crystal & symmetry & system & theory & result \\
\hline
K2TaBiO6 & Fm-3m & - & MS1 & calculated smallest valence-to-conduction band gap at the same k-point 0.727 eV \\
ordered In$_{0.8}$Al$_{0.2}$P$_{0.2}$As$_{0.8}$ & Imm2 & +2% uniaxial strain along [100] & HSE & calculated smallest valence-to-conduction band gap at the same k-point 0.867 eV; energy relative to the unstrained structure 2.907 meV/atom; uniaxial stress (tension positive) 1.733 GPa \\
NaAlAsH & P63mc & on the lattice of NaAlPH & HSE & calculated smallest valence-to-conduction band gap at the same k-point 3.768 eV \\
Ag$_2$ZrTeO$_6$ & R3 & - & HSE & calculated smallest valence-to-conduction band gap at the same k-point 2.660 eV \\
Sc2AlN3 & C2/m & +0.75% shear strain between [010] and [100] & DD-r2SCANH & calculated smallest valence-to-conduction band gap at the same k-point 2.552 eV \\
Ga$_3$AlBP$_5$ & R3m & -2.25% uniaxial strain along [11-20] & AM05 & calculated smallest valence-to-conduction band gap at the same k-point 0.698 eV \\
ordered AgIn$_{0.5}$Al$_{0.5}$Te$_2$ & I-4 & - & HSE & calculated smallest valence-to-conduction band gap at the same k-point 1.479 eV; directionally averaged hole effective mass (harmonic mean) 0.294 m_0 \\
ordered Mg$_{0.5}$Cd$_{0.5}$GeAs$_2$ & I-4 & - & HSE & calculated smallest valence-to-conduction band gap at the same k-point 1.029 eV \\